| compound | symmetry | system | method | ionization energy [eV] |
|---|---|---|---|---|
| SrI2 | Pnma | (100) surface, 6.3 Å film | HSE06@PBE | 7.0 |